Within B2GP-PLYP-D3(BJ)//ωB97X-D3(BJ), the gas-phase dissociative electron attachment e⁻ + guan → (CH3)2NC(N)NCH(CH3)2⁻ + iPr (parent molecule: the neutral radical of the N,N'-diisopropyl-2-dimethylamidoguanidinato ligand) (remark: not checked against measurements) is found to have a thermochemical threshold energy at 0 K of 1.06 eV.